LiBaGaBi2 (I-4m2) by mTASK -> average DOS within approximately ±0.2 eV of the Fermi level 0.020 states/eV per atom
Al3Ru (Pm-3n) by PBEsol -> average DOS within approximately ±0.2 eV of the Fermi level 0.365 states/eV per atom
ordered In0.5Ga0.5Sb0.75As0.25 (P3m1), ε_biax = +1.5% in the (0001) plane by r2SCAN+rVV10 -> average DOS within approximately ±0.2 eV of the Fermi level 0.064 states/eV per atom
Cu2LiSi (Fm-3m) by WC -> average DOS within approximately ±0.2 eV of the Fermi level 0.222 states/eV per atom, mean magnitude of the group velocity on the Fermi surface 10.68 10⁵ m/s
LaAgZnGa2 (I-4m2) by LAK -> average DOS within approximately ±0.2 eV of the Fermi level 0.350 states/eV per atom
ordered Sn0.25Si0.75 (Cmcm) by r²SCAN -> average DOS within approximately ±0.2 eV of the Fermi level 0.102 states/eV per atom
Pt5Mn (Cmmm) by PBEsol -> average DOS within approximately ±0.2 eV of the Fermi level 1.056 states/eV per atom, spin polarization ratio near the Fermi energy 22.35 %, VRH shear modulus G 91.60 GPa, polycrystalline Young's modulus (Hill) 245.6 GPa, largest local spin magnetic moment μ_spin 3.728 μ_B, ν_VRH 0.341
La2CuSi (Pmm2), on the lattice of La2CuAl by HSE06 -> average DOS within approximately ±0.2 eV of the Fermi level 0.548 states/eV per atom, mean magnitude of the group velocity on the Fermi surface 3.018 10⁵ m/s
LaY2Cd (P4/mmm) by HSE06 -> average DOS within approximately ±0.2 eV of the Fermi level 0.966 states/eV per atom, mean magnitude of the group velocity on the Fermi surface 3.367 10⁵ m/s
AlAg3Sr2 (Cm) by r2SCAN+SOC -> average DOS within approximately ±0.2 eV of the Fermi level 0.580 states/eV per atom
Y3TeS2 (P-3m1) by optB88-vdW -> average DOS within approximately ±0.2 eV of the Fermi level 0.529 states/eV per atom
TaIrRhIn (I-4m2), on the lattice of ZrIrRhIn by PBEsol -> average DOS within approximately ±0.2 eV of the Fermi level 0.860 states/eV per atom, mean magnitude of the group velocity on the Fermi surface 2.361 10⁵ m/s, isotropically averaged Drude plasma energy 3.022 eV, ħω_p,c 3.931 eV, ρ × λ (directional average) 17.28 10⁻¹⁶ Ω m², in-plane ρ_0 × λ (⊥ c) 22.23 10⁻¹⁶ Ω m²
ordered Zr0.25Ti0.75Si (Cm) by SG4 -> average DOS within approximately ±0.2 eV of the Fermi level 0.384 states/eV per atom
CuAgBa2 (R3m) by TASK -> average DOS within approximately ±0.2 eV of the Fermi level 0.641 states/eV per atom, mean magnitude of the group velocity on the Fermi surface 4.100 10⁵ m/s
CoTi4Si (I422) by WC -> average DOS within approximately ±0.2 eV of the Fermi level 1.403 states/eV per atom
AlAgAu2 (R-3m) by BLYP -> average DOS within approximately ±0.2 eV of the Fermi level 0.224 states/eV per atom, mean magnitude of the group velocity on the Fermi surface 9.308 10⁵ m/s, isotropically averaged Drude plasma energy 6.426 eV, Drude plasma frequency for light polarized in the basal plane 6.347 eV, ħω_p,c 6.582 eV, ρ × λ (directional average) 13.35 10⁻¹⁶ Ω m²
Zr2MoPd (P4/mmm) by AM05 -> average DOS within approximately ±0.2 eV of the Fermi level 0.673 states/eV per atom, mean magnitude of the group velocity on the Fermi surface 3.699 10⁵ m/s
NiSn (P213) by HSE06 -> average DOS within approximately ±0.2 eV of the Fermi level 0.265 states/eV per atom
SnIr3V2 (P4/mmm) by HSE06 -> average DOS within approximately ±0.2 eV of the Fermi level 0.607 states/eV per atom
AuSrSi (I-4m2) by HSE12s -> average DOS within approximately ±0.2 eV of the Fermi level 0.529 states/eV per atom
AlTiSe (P4/nmm), keeping the ZrAlSe lattice by HSE06 -> average DOS within approximately ±0.2 eV of the Fermi level 0.553 states/eV per atom
Al4TiAg3 (P4/mmm), keeping the Ag3CoAl4 lattice by TM -> average DOS within approximately ±0.2 eV of the Fermi level 0.288 states/eV per atom
Mg2TaHf (P4/mmm) by PBEsol -> average DOS within approximately ±0.2 eV of the Fermi level 0.982 states/eV per atom, mean magnitude of the group velocity on the Fermi surface 3.430 10⁵ m/s, VRH shear modulus G 35.71 GPa, polycrystalline Young's modulus (Hill) 94.67 GPa, c11 123.3 GPa, c12 94.63 GPa
Al3Ba2Si (P-6m2) by PBEsol -> average DOS within approximately ±0.2 eV of the Fermi level 0.760 states/eV per atom, VRH shear modulus G 28.88 GPa, polycrystalline Young's modulus (Hill) 71.27 GPa, c11 91.49 GPa, c12 38.89 GPa, c13 20.82 GPa